Computed values

Q: What does PBEsol + non-self-consistent spin-orbit coupling on rescaled r2SCAN geometries give for a free-standing 1.3 nm thick (0001) film of TaN (space group P-6m2) (9 atomic layers, both faces Ta-terminated, with 6.7 Cl atoms/nm² adsorbed in an ordered layer on the top face, 300 K, current along [11-20]) (remark: not checked against measurements; a slightly lower magnetic state may exist; the adsorbed atoms are so close that they probably repel and overlap)?
A: The ballistic conductance per width is 4.52 G₀/nm, the ballistic conductance per cross-sectional area is 0.271 ×10¹⁵ S/m², the ratio to the bulk's ballistic conductance per area is 14.3 and the ratio to the bulk's conductivity (at the same constant relaxation time) is 12.8.

Task: estimate the HISS result for interstitial O near the interface of SiO$_2$ on the polar faces of GaN (0.2 Å into the GaN from interface 1, the Ga face, (0001), of GaN against SiO2, bonded to 2 Ga + 1 N at charge +2, bonded to 3 Ga at charge -2) (remark: one site in one model; the same calculation in HSE06 missed its lab check).
Answer: effective correlation energy U (charge +1) 1.15 eV, effective correlation energy U (charge 0) 2.06 eV and effective correlation energy U (charge -1) -0.51 eV

Task: estimate the r2SCAN+rVV10 result for wurtzite Al$_{0.75}$Sc$_{0.25}$N doped with Hf (6.25% of cation sites), charge-compensated by cation vacancies (2.08% of cation sites) (Al$_{32}$Sc$_{12}$Hf$_3$N$_{48}$ SQS (one configuration), (0001) film strained biaxially by -3%, homogeneous +P to -P or reverse switching through the layered hexagonal structure).
Answer: mean travel of the anions relative to the cations 1.136 Å and effective charge of an anion over its travel -2.93 e

Q: What does r²SCAN give for an O atom (of a hydroxyl; neighbours Zn at 1.92 Å (which has 4 O), Zn at 2.02 Å (4 O), In at 2.34 Å (6 O); H at 1.031 Å; 1.03 Å from the defect) at interstitial H (charge +1; as a hydroxyl; nearest metals Zn at 2.3 Å, Zn at 2.4 Å, Zn at 2.5 Å, In at 2.6 Å and Zn at 2.7 Å) in amorphous In-Zn oxide (In:Zn = 1:2) (remark: such values missed their lab check; a learned potential made the glass; includes a lasting rearrangement of the glass)?
A: The quadrupole coupling C_Q of ¹⁷O is -2.27 MHz and the field-gradient asymmetry η is 0.62.

Q: What does HSE give for the Hf-vacancy pair (HfIn–VIn) in bixbyite indium oxide (charge -1, spin 1/2, on the In site with 6 O at a mean 2.18 Å and the In site with 6 O at a mean 2.19 Å, about C1 symmetry, nucleus: Hf with 6 O at 1.97 to 2.24 Å, part of the defect, 5.39 Å from the atom with the most spin) (remark: this charge is never the stable one; the isotropic part lacks core polarization)?
A: The principal ¹⁷⁷Hf hyperfine value (smallest in size) is 0.01 MHz, the principal ¹⁷⁷Hf hyperfine value (middle in size) is -0.04 MHz and the principal ¹⁷⁷Hf hyperfine value (largest in size) is -0.05 MHz.

Q: What does PBE0-D3(BJ)/SMD//B3LYP-D4 with no outer waters give for the aqueous conversion of [Bi(C2H8N2)(OH)(H2O)4]²⁺ (distorted pentagonal bipyramidal, singlet, ligand bound by 2 amine N) to [Bi(C2H8N2)(OH)(H2O)3]²⁺ (octahedral, singlet, ligand bound by 2 amine N) (balanced by liquid water; ligand, in any protonation state: ethylenediamine) (remark: not checked against measurements)?
A: The standard Gibbs energy change at 25 °C is -8.4 kJ/mol.

Task: estimate the PBEsol on HSE06 geometries result for Ir on Ga's site in zinc-blende GaAs (space group F-43m) (charge +1, spin 1/2, about C3v symmetry, nucleus: Ga with 4 As at 2.44 to 2.48 Å, 4.08 Å from the atom with the most spin, mean of 3 alike) (remark: sensitive to the k-mesh).
Answer: net spin on the atom (in its Voronoi cell) 0.033 electrons

Q: What does rev-vdW-DF2//r2SCAN+rVV10 give for the reaction Ga(C2H5)2* + F* → Ga vacancy + GaF(C2H5)2(g) at a top Ga atom (originally bonded to 6 F) on sixfold-coordinated site on GaF$_3$(01$\bar{1}$2) (in-plane supercell area: 2.01 nm2) (remark: not checked against measurements; a state may be metastable)?
A: The desorption energy of the etch product is 2.42 eV.

Q: What does transition-state theory with Eckart tunneling on r2SCAN-D4//ωB97X-D3(BJ) give for the reaction CuI(g) + Si$_2$Cl$_6$(g) → Cu(SiCl$_3$)(g) + SiCl$_3$I(g) (remark: not checked against measurements)?
A: The log10 of the rate constant in cm³ molecule⁻¹ s⁻¹ (100 °C, high-pressure limit) is -10.5, the log10 of the rate constant in cm³ molecule⁻¹ s⁻¹ (200 °C, high-pressure limit) is -10.8, the log10 of the rate constant in cm³ molecule⁻¹ s⁻¹ (300 °C, high-pressure limit) is -11.4 and the log10 of the rate constant in cm³ molecule⁻¹ s⁻¹ (400 °C, high-pressure limit) is -11.8.

Q: What does rev-vdW-DF2 give for the reaction Co(iPr-amd)2(g) + 4 SiH3Cl(g) → CoSi2(s) + 2 CH3CH(CH3)NCCH2(g) + 2 SiCl2(g) + 2 CH3CN(g) + C2H4(g) + 9 H2(g) (iPr-amd: N,N'-diisopropylacetamidinate) (remark: this method missed its lab check, putting depositions too far uphill)?
A: The electronic reaction energy is 7.05 eV, the reaction free energy with each gas at 1 bar (200 °C) is -1.74 eV, the reaction free energy with each gas at 1 bar (300 °C) is -3.29 eV and the reaction free energy with each gas at 1 bar (400 °C) is -4.85 eV.

Task: estimate the r2SCAN+rVV10 with HSE06 band edges result for a Ru-for-Ge substitution (RuGe) in Ge$_4$SeS$_3$ (space group P$\bar{1}$) (atomically ordered alloy, substitution at the 2i Wyckoff site, 3 neighbouring S atoms, average site–S distance 2.44 Å) (remark: a charge may not be stable).
Answer: zero phonon line (hole capture at charge -1) 1.01 eV, relaxation energy (hole capture at charge -1) 0.40 eV, mean phonon energy (hole capture at charge -1) 20 meV, lower bound on the Huang Rhys factor (hole capture at charge -1) 20.0, classical barrier to nonradiative capture (hole capture at charge -1) 0.23 eV and emission width at 300 K (hole capture at charge -1) 0.35 eV

Task: estimate the LAK ΔSCF on r2SCAN geometries result for an O atom (neighbours Zn at 1.93 Å (which has 4 O), Zn at 2.03 Å (4 O), Zn at 2.11 Å (4 O), In at 2.15 Å (5 O); 2.37 Å from the defect) at an O vacancy with one H 3.5 Å away (charge -1; as H on metal; the missing O was bonded to 1 In and 3 Zn; the metals nearest to the vacant site are Zn at 1.5 Å, Zn at 2.0 Å, Zn at 2.1 Å, In at 2.1 Å and In at 3.5 Å) in amorphous In-Zn-O with In:Zn = 1:3 (remark: not checked against measurements; a learned potential made the glass; it may ionize in a larger cell; metals trap two of the electrons, and in HSE06 such forms are almost never as stable as charge +1; without the cell's charged background, about 0.2 eV higher per unit of positive charge).
Answer: core-level O 1s binding-energy shift (relative to its element's mean in the defect-free film) -0.33 eV

Q: What does ωB97M-V//ωB97X-D3(BJ) give for gaseous MoCl(NCMe)2 (name: bis(acetonitrile)chloromolybdenum) (remark: not checked against measurements)?
A: The vertical ionization energy is 7.70 eV, the adiabatic ionization energy (the cation is rearranged) is 6.41 eV, the vertical electron affinity is 1.01 eV and the anion vertical detachment energy is 1.81 eV.

Q: What does HSE give for one added water molecule (whole or as two hydroxyls) in amorphous InGaZnO4 of low density (5.53 g/cm³) (at a site beside a void where it rests at charge 0 as two hydroxyls, with O bonded to Zn at 1.96 Å, Zn at 2.00 Å, Zn at 2.02 Å, and O bonded to Zn at 2.00 Å, In at 2.11 Å, Fermi level at the conduction band minimum, against water vapour) (remark: a learned potential made the glass; not checked against measurements, and a related check on crystals missed; without dispersion; one site in one model; includes a lasting rearrangement of the glass)?
A: The formation energy (charge 0) is -1.69 eV.

Q: What does HSE give for the Be-Be pair (BeC–BeC) in carbon (space group Fd$\bar{3}$m) (most stable configuration of each charge state)?
A: The transition level above the valence band top at a hydrostatic volume change of -1.5% (0/-1) is 1.272 eV, the transition level above the valence band top at a hydrostatic volume change of +1.5% (0/-1) is 1.189 eV, the transition level above the valence band top at -2% biaxial strain in the (001) plane in the most favourable orientation (0/-1) is 1.118 eV, the transition level above the valence band top at +2% biaxial strain in the (001) plane in the most favourable orientation (0/-1) is 0.846 eV, the transition level above the valence band top at -1% strain under uniaxial stress along [110] in the most favourable orientation (0/-1) is 1.175 eV and the transition level above the valence band top at +1% strain under uniaxial stress along [110] in the most favourable orientation (0/-1) is 1.100 eV.

Task: estimate the optB88-vdW on rev-vdW-DF2 geometries result for an ordered monolayer of the phosphonic acid C18H39O3P (R-PO(OH)2 → RPO3H* + ½ H2, R = octadecyl) on bare W(110) surface (remark: not checked against measurements; a small difference, which magnifies errors).
Answer: reaction energy per added molecule (on going from 3.54 to 4.04 per nm², negative if favourable) -5.4 eV and reaction energy per added molecule (on going from 4.04 to 4.72 per nm², negative if favourable) -5.7 eV

Task: estimate the rev-vdW-DF2 result for a Ge monomer on the bare WC(0001) surface with W termination (remark: the same calculation in r2SCAN+rVV10 missed its lab check on barriers).
Answer: hopping diffusion barrier in the easiest direction 0.363 eV

Q: What does r2SCAN+rVV10 give for layered hexagonal phase of AlN containing gallium at 8.33% and yttrium at 8.33% of the cation sites, constrained to stay flat (zero stress, one Al$_{40}$Ga$_4$Y$_4$N$_{48}$ special quasirandom structure (SQS))?
A: The effective coordination number of Al is 4.5, the mean bond length of Al is 1.953 Å, the effective coordination number of Ga is 4.7, the mean bond length of Ga is 2.013 Å, the effective coordination number of Y is 4.8 and the mean bond length of Y is 2.196 Å.

Task: estimate the r2SCAN+rVV10 result for the band of the torsion of CH3 bonded to three Mo (one mode per cell) at the reacting site after the step InMe3 → InMe2* + Me* on clean Mo(110) surface (slab model with a cell area of 1.1 nm²) (remark: not checked against measurements; the product may have lower forms).
Answer: infrared intensity (per cell, field normal to the surface) 0.2 km/mol

Q: What does GGA-PBEsol give for 1L-GeS in the SnS-type phase (at +2% biaxial strain, in a form that is relaxed from a start with the two planes slid opposite ways, and the metals close together between the chalcogens, on the polar form's lattice) (remark: not checked against measurements)?
A: The energy relative to the polar form is 63.99 meV per 4-atom cell.

Q: What does r²SCAN give for a Ga atom (bonded to 4 O and 1 H; to 4 O without the defect; 1.78 Å from the defect) at an O vacancy holding one H (charge +1; as H on metal; the missing O was bonded to 1 Ga and 2 Zn; nearest metals Zn at 2.0 Å, Ga at 2.1 Å, Zn at 2.3 Å, Ga at 2.9 Å and Ga at 3.2 Å) in amorphous Ga-Zn-O with Ga:Zn = 1:1 (remark: not checked against measurements; a learned potential made the glass; without the cell's charged background, about 0.2 eV higher per unit of positive charge; with the core hole its sign may differ)?
A: The initial-state Ga 1s binding-energy shift (relative to its element's mean in the defect-free film) is 0.60 eV and the initial-state Ga 1s binding-energy shift (relative to the same atom without the defect) is 0.64 eV.

Q: What does optB86b-vdW on r2SCAN geometries give for Rh migration by the vacancy mechanism in Ni3Si (space group Pm-3m) (on Ni's site, paired with a vacancy of Ni) (remark: the same calculation in r2SCAN missed its lab check; an upper bound)?
A: The activation energy of diffusion at a fixed vacancy concentration is 1.01 eV.

Task: estimate the GGA-PBEsol result for trinickel aluminide (space group Pm$\bar{3}$m) (ordered fcc (L1_2), tensile axis ∥ [100], σ$_{ij}$ = 0 except for the axial component) (remark: past the first instability in PBEsol).
Answer: magnetic moment (per 4-atom cell, at 27.5% tensile strain) 0.30 μB, magnetic moment (per 4-atom cell, at 30% tensile strain) 0.34 μB, magnetic moment (per 4-atom cell, at 32.5% tensile strain) 0.39 μB, magnetic moment (per 4-atom cell, at 35% tensile strain) 0.45 μB, magnetic moment (per 4-atom cell, at 37.5% tensile strain) 0.55 μB and magnetic moment (per 4-atom cell, at 40% tensile strain) 0.67 μB

Task: estimate the PBEsol on HSE06 geometries result for the B-Zn pair (BGa–ZnGa) in wurtzite gallium nitride (charge 0, spin 1/2, about C1 symmetry, nucleus: Ga with 4 N at 1.92 to 1.94 Å, 1.94 Å from the atom with the most spin) (remark: the isotropic part lacks core polarization).
Answer: isotropic ⁶⁹Ga hyperfine coupling a -74.9 MHz and axial ⁶⁹Ga hyperfine coupling b (A∥ = a + 2b) 3.06 MHz